{"formula": "Cl solute at the Σ17 (530)[001] symmetrical tilt GB in bcc W", "case": "substituting on the most open W site, one solute atom per 0.88 nm²", "xc": "r²SCAN", "remark": "this method missed its lab check; the solute relaxes over 1 Å off that site", "energy change on moving the solute from a substitutional site in bulk W to the segregation site [eV]": -2.48}